[PBEsol] GeBi2Te4, neutral vacancy on the Ge sublattice in a sheet, in-plane strain εxx = εyy = +1%, 28 atoms per cell, elemental reference states: E_form = 1.6 eV
[PBE] Si2CGe (No. 156): volume per atom = 16 Å³ per atom
[PBEsol] GeSiO4 (1 0 0) surface (No. 113), 6.5 Å thick: E_vac − E_CBM = 5.5 eV
[PBEsol] ScAlB2N4 (No. 6) (remark: doubtful): hole effective mass (harmonic mean over directions) = 1.792 m_e
[PBE] Fe2PtPd (Pmmm) (remark: doubtful: it includes the strain energy of another functional's geometry): heat of formation = -0.2 eV atom⁻¹
[revPBE] PdAu2Ag intermetallic (No. 10) (remark: doubtful: it includes the strain energy of another functional's geometry): heat of formation = 0.0 eV atom⁻¹
[HSE06@PBE] HgTe (mercury telluride) (No. 154), (10-10) facet, 17.8 Å thick: E_vac − E_CBM = 4.1 eV; vs experiment: HgTe (F-43m): electron affinity = 5.5 eV
[PET-OMAD-S (machine-learned potential)] Tl2AlInSe4 (I-42m): elastic Debye temperature θD = 159.7 K
[PBE] TiSiO4 (0 1 0) surface (No. 31), 9.0 Å thick: average nearest-neighbour interatomic distance = 1.807 Å, height difference between the highest and lowest nuclei in the film = 8.517 Å, smallest interatomic separation = 1.749 Å
[PBEsol] CaBe2As2 (calcium beryllium arsenide) (No. 164): volume per atom = 17 Å³ per atom
[PET-OMat-S+D3(BJ) (machine-learned potential)] AlIn3N4 (aluminum indium nitride) (No. 215): polycrystalline shear modulus in the Voigt-Reuss-Hill approximation = 69.29 GPa, polycrystalline Young's modulus (Hill) = 178.8 GPa, enthalpy of mixing ΔH_mix from the F-43m end members AlN and InN = 35.20 meV/atom, Poisson's ratio from the Hill-averaged bulk and shear moduli = 0.290, Vickers hardness predicted by an empirical model = 10.46 GPa, polycrystalline longitudinal elastic wave velocity vl = 6.129 km/s
[HSE06] In2GaPAs2 (11-20) surface (No. 156), 6.2 Å thick: VBM depth below vacuum = 5.4 eV
[r2SCAN+D3(BJ)] zinc-blende CuCl (1 1 0) surface (No. 216), 9.4 Å thick: VBM depth below vacuum = 5.3 eV
[PBE] Sn2SiGe3 (No. 156): electronic density of states near the Fermi level (within about 0.4 eV) = 0.087 states/eV per atom
[r²SCAN] Al2InGaSe4 (aluminum indium gallium selenide) (No. 23) (remark: doubtful: the cell and its end members may not have kept one structure): enthalpy of mixing ΔH_mix from the I-42m end members In3GaSe4 and Al3GaSe4 = -82.23 meV/atom
[HSE06@PBE] LiZnPS4 (1 0 0) surface (No. 82), 5.7 Å thick: calculated min. direct gap = 4.014 eV